Calculated properties

1. MnFeSSe in R3m, (10-10) in-plane biaxial strain of +1.2%: DFT-PBEsol relative change in the (10-10) interplanar spacing -1.114 %